Simulation summary

| Formula | Space group | Method | Remark | Result | expt. |
|---|---|---|---|---|---|
| hexagonal Rb3AgTe | P63/m | SevenNet-l3i5 (machine-learned potential) | - | C44 4.37 GPa; Hill-averaged Poisson ratio 0.421 | - |
| hexagonal Y3IrCu2Al3 | P-62m | PET-OMat-S (machine-learned potential) | - | C44 44.19 GPa; Hill-averaged Poisson ratio 0.338; longitudinal wave velocity of the polycrystalline aggregate 4.479 km s⁻¹; transverse wave speed c_T in a polycrystalline solid 2.216 km s⁻¹; Debye characteristic temperature from elastic data 275.5 K | - |
| rhombohedral CdTlP3O6 | R3 | SevenNet-0 (machine-learned potential) | - | C44 8.55 GPa; Hill-averaged Poisson ratio 0.351; longitudinal wave velocity of the polycrystalline aggregate 2.968 km s⁻¹; transverse wave speed c_T in a polycrystalline solid 1.423 km s⁻¹; Debye characteristic temperature from elastic data 181.4 K | - |
| ZrSHCl | R3m | PET-OMat-S+D3(BJ) (machine-learned potential) | - | C44 8.68 GPa; Hill-averaged Poisson ratio 0.272 | - |
| cubic MgRhPtAl | F-43m | PBEsol | - | C44 100.4 GPa; unscreened plasma energy averaged over polarisation directions 5.404 eV; ⟨ρλ⟩ (orientational average) 13.64 10⁻¹⁶ Ω m²; Hill-averaged Poisson ratio 0.352; longitudinal wave velocity of the polycrystalline aggregate 4.911 km s⁻¹; transverse wave speed c_T in a polycrystalline solid 2.345 km s⁻¹ | - |
| tetragonal Rb2ZnSnTe4 | I-42m | PET-OMAD-S (machine-learned potential) | - | C44 9.32 GPa; Hill-averaged Poisson ratio 0.250; longitudinal wave velocity of the polycrystalline aggregate 2.476 km s⁻¹; transverse wave speed c_T in a polycrystalline solid 1.430 km s⁻¹; Debye characteristic temperature from elastic data 146.1 K | - |
| trigonal CaTlO6I | P312 | SevenNet-0+D3(BJ) (machine-learned potential) | - | C44 34.32 GPa; Hill-averaged Poisson ratio 0.320; longitudinal wave velocity of the polycrystalline aggregate 4.756 km s⁻¹; transverse wave speed c_T in a polycrystalline solid 2.448 km s⁻¹; Debye characteristic temperature from elastic data 336.6 K | - |
| cubic BaSrAuBi | F-43m | r2SCAN | - | C44 12.23 GPa; Hill-averaged Poisson ratio 0.291; longitudinal wave velocity of the polycrystalline aggregate 2.753 km s⁻¹; transverse wave speed c_T in a polycrystalline solid 1.495 km s⁻¹; Debye characteristic temperature from elastic data 153.2 K | - |
| trigonal SrGe2Te3 | P-3m1 | PET-OMAD-S (machine-learned potential) | - | C44 44.57 GPa; Hill-averaged Poisson ratio 0.242; longitudinal wave velocity of the polycrystalline aggregate 3.705 km s⁻¹; transverse wave speed c_T in a polycrystalline solid 2.160 km s⁻¹; Debye characteristic temperature from elastic data 231.3 K | - |
| hexagonal Au3Pd2In | P-6m2 | PET-OMat-S (machine-learned potential) | - | C44 37.16 GPa; Hill-averaged Poisson ratio 0.412; longitudinal wave velocity of the polycrystalline aggregate 3.246 km s⁻¹; transverse wave speed c_T in a polycrystalline solid 1.256 km s⁻¹; Debye characteristic temperature from elastic data 162.4 K | - |
| trigonal ZnCd2SeTe2 | P3m1 | PET-OMAD-S (machine-learned potential) | - | C44 15.13 GPa; Hill-averaged Poisson ratio 0.335; longitudinal wave velocity of the polycrystalline aggregate 3.417 km s⁻¹; transverse wave speed c_T in a polycrystalline solid 1.703 km s⁻¹; Debye characteristic temperature from elastic data 182.8 K | - |
| PbRu2O6 | P-31m | PBEsol | - | C44 43.11 GPa; Hill-averaged Poisson ratio 0.305; longitudinal wave velocity of the polycrystalline aggregate 4.660 km s⁻¹; transverse wave speed c_T in a polycrystalline solid 2.469 km s⁻¹; Debye characteristic temperature from elastic data 347.7 K | - |
| rhombohedral Li3PS3 | R3m | SevenNet-l3i5 (machine-learned potential) | - | C44 5.48 GPa; Hill-averaged Poisson ratio 0.367; longitudinal wave velocity of the polycrystalline aggregate 4.161 km s⁻¹; transverse wave speed c_T in a polycrystalline solid 1.910 km s⁻¹; Debye characteristic temperature from elastic data 243.2 K | - |
| WTiSi2 | P4mm | PET-OMAD-S (machine-learned potential) | - | C44 91.05 GPa; Hill-averaged Poisson ratio 0.280; longitudinal wave velocity of the polycrystalline aggregate 6.034 km s⁻¹; transverse wave speed c_T in a polycrystalline solid 3.337 km s⁻¹; Debye characteristic temperature from elastic data 457.0 K | - |
| tetragonal SrAcAlO4 | I4mm | SevenNet-0+D3(BJ) (machine-learned potential) | - | C44 68.25 GPa; Hill-averaged Poisson ratio 0.288; longitudinal wave velocity of the polycrystalline aggregate 5.752 km s⁻¹; transverse wave speed c_T in a polycrystalline solid 3.139 km s⁻¹; Debye characteristic temperature from elastic data 442.7 K | - |
| tetragonal MgLa4Cu | P4/mmm | PET-MAD-S 1.6 (machine-learned potential) | doubtful: it relaxed to a cell whose proportions differ from the given one's by over 8% | C44 19.59 GPa; Hill-averaged Poisson ratio 0.359; longitudinal wave velocity of the polycrystalline aggregate 2.748 km s⁻¹; transverse wave speed c_T in a polycrystalline solid 1.289 km s⁻¹; Debye characteristic temperature from elastic data 138.1 K | - |
| AgHg2GaSe4 | I-42m | PBEsol | - | C44 22.99 GPa; Hill-averaged Poisson ratio 0.366; longitudinal wave velocity of the polycrystalline aggregate 3.321 km s⁻¹; transverse wave speed c_T in a polycrystalline solid 1.524 km s⁻¹; Debye characteristic temperature from elastic data 171.5 K | - |
| trigonal Pb2CdS2Se | P-3m1 | PET-OMAD-S (machine-learned potential) | - | C44 32.45 GPa; Hill-averaged Poisson ratio 0.329; longitudinal wave velocity of the polycrystalline aggregate 3.435 km s⁻¹; transverse wave speed c_T in a polycrystalline solid 1.733 km s⁻¹; Debye characteristic temperature from elastic data 199.6 K | - |
| rhombohedral V4Ta | R-3m | PET-MAD-S 1.6 (machine-learned potential) | - | C44 43.78 GPa; Hill-averaged Poisson ratio 0.394; longitudinal wave velocity of the polycrystalline aggregate 4.712 km s⁻¹; transverse wave speed c_T in a polycrystalline solid 1.971 km s⁻¹; Debye characteristic temperature from elastic data 271.9 K | - |
| cubic BaCaAuSb | F-43m | WC | - | C44 8.89 GPa; Hill-averaged Poisson ratio 0.350; longitudinal wave velocity of the polycrystalline aggregate 2.995 km s⁻¹; transverse wave speed c_T in a polycrystalline solid 1.440 km s⁻¹; Debye characteristic temperature from elastic data 155.6 K | - |
| tetragonal CsRbCa2AsSb | P4mm | PET-OMAD-S (machine-learned potential) | - | C44 7.25 GPa; Hill-averaged Poisson ratio 0.267; longitudinal wave velocity of the polycrystalline aggregate 3.023 km s⁻¹; transverse wave speed c_T in a polycrystalline solid 1.705 km s⁻¹; Debye characteristic temperature from elastic data 168.3 K | - |
| cubic PdGaSn | F-43m | HSE06 | - | C44 27.60 GPa; Hill-averaged Poisson ratio 0.377; longitudinal wave velocity of the polycrystalline aggregate 3.894 km s⁻¹; transverse wave speed c_T in a polycrystalline solid 1.732 km s⁻¹; Debye characteristic temperature from elastic data 214.3 K | - |
| tetragonal ZnPtNi2N | P4/mmm | MACE-MPA-0 (machine-learned potential) | - | C44 36.46 GPa; highest zone-center phonon frequency of the computed cell 520.0 cm-1; Hill-averaged Poisson ratio 0.356; longitudinal wave velocity of the polycrystalline aggregate 4.594 km s⁻¹; transverse wave speed c_T in a polycrystalline solid 2.175 km s⁻¹; Debye characteristic temperature from elastic data 322.3 K | - |
| rhombohedral B3AlAsSb3 | R3m | PET-OMAD-S (machine-learned potential) | - | C44 47.16 GPa; Hill-averaged Poisson ratio 0.269; empirically estimated Vickers hardness 7.037 GPa; longitudinal wave velocity of the polycrystalline aggregate 5.194 km s⁻¹; transverse wave speed c_T in a polycrystalline solid 2.922 km s⁻¹; Debye characteristic temperature from elastic data 362.7 K | - |
| tetragonal ZrCo2BSi | I4mm | SevenNet-l3i5 (machine-learned potential) | - | C44 80.97 GPa; Hill-averaged Poisson ratio 0.333; longitudinal wave velocity of the polycrystalline aggregate 6.780 km s⁻¹; transverse wave speed c_T in a polycrystalline solid 3.394 km s⁻¹; Debye characteristic temperature from elastic data 497.1 K | - |
| tetragonal AgAlGeSe4 | I-4 | PET-OMat-S (machine-learned potential) | - | C44 23.62 GPa; Hill-averaged Poisson ratio 0.273; longitudinal wave velocity of the polycrystalline aggregate 3.252 km s⁻¹; transverse wave speed c_T in a polycrystalline solid 1.817 km s⁻¹; Debye characteristic temperature from elastic data 202.6 K | - |
| trigonal MgHg2Zn3Se6 | P3m1 | PET-OMAD-S+D3(BJ) (machine-learned potential) | - | C44 13.87 GPa; Hill-averaged Poisson ratio 0.368; longitudinal wave velocity of the polycrystalline aggregate 3.589 km s⁻¹; transverse wave speed c_T in a polycrystalline solid 1.638 km s⁻¹; Debye characteristic temperature from elastic data 190.0 K | - |
| Ni2CuPb | I4/mmm | PET-OMat-S (machine-learned potential) | - | C44 44.63 GPa; Hill-averaged Poisson ratio 0.383; longitudinal wave velocity of the polycrystalline aggregate 3.871 km s⁻¹; transverse wave speed c_T in a polycrystalline solid 1.683 km s⁻¹; Debye characteristic temperature from elastic data 234.0 K | - |
| MgGeO3 | R32 | PET-OMat-S (machine-learned potential) | - | C44 88.72 GPa; Hill-averaged Poisson ratio 0.269; longitudinal wave velocity of the polycrystalline aggregate 7.791 km s⁻¹; transverse wave speed c_T in a polycrystalline solid 4.381 km s⁻¹; Debye characteristic temperature from elastic data 673.1 K | MgGeO3 (ilmenite structure, R-3): longitudinal speed of sound = 7.97 km/s (polycrystal), transverse speed of sound = 4.21 km/s (polycrystal) |
| tetragonal AuCuGa2Se4 | I-4 | PBEsol | - | C44 30.37 GPa; Hill-averaged Poisson ratio 0.344; longitudinal wave velocity of the polycrystalline aggregate 3.929 km s⁻¹; transverse wave speed c_T in a polycrystalline solid 1.918 km s⁻¹; Debye characteristic temperature from elastic data 226.3 K | - |
| tetragonal Tl2SnTe | I-42d | PBEsol | - | C44 15.09 GPa; Hill-averaged Poisson ratio 0.338; longitudinal wave velocity of the polycrystalline aggregate 2.477 km s⁻¹; transverse wave speed c_T in a polycrystalline solid 1.225 km s⁻¹; Debye characteristic temperature from elastic data 121.4 K | - |
| YGaO2S | P4mm | PET-OMAD-S (machine-learned potential) | - | C44 36.75 GPa; Hill-averaged Poisson ratio 0.290; longitudinal wave velocity of the polycrystalline aggregate 6.077 km s⁻¹; transverse wave speed c_T in a polycrystalline solid 3.307 km s⁻¹; Debye characteristic temperature from elastic data 443.1 K | - |